Calculated properties

1. C (space group Fd-3m), O on C's site next to Sn on C's site, charge +2, atom: Sn with 6 C at 1.87 to 2.57 Å and 1 O at 1.93 Å, part of the defect: r²SCAN ΔSCF (remark: such values missed their lab check, which had only other elements; one k-point can split like atoms by about 0.3 eV) core-level Sn 3d binding-energy shift (relative to Sn on C's site at charge 0) 2.76 eV, initial-state part of the Sn 3d shift (relative to Sn on C's site at charge 0) 2.62 eV, final-state (screening) part of the Sn 3d shift (relative to Sn on C's site at charge 0) 0.14 eV
2. zinc-blende ZnS (space group F-43m), Sn on Zn's site, charge +2, atom: Sn with 4 S at 2.42 Å, part of the defect: r²SCAN ΔSCF (remark: such values missed their lab check, which had only other elements) core-level Sn 3d binding-energy shift (relative to Sn on Zn's site at charge 0) 2.41 eV, initial-state part of the Sn 3d shift (relative to Sn on Zn's site at charge 0) 2.56 eV, final-state (screening) part of the Sn 3d shift (relative to Sn on Zn's site at charge 0) -0.15 eV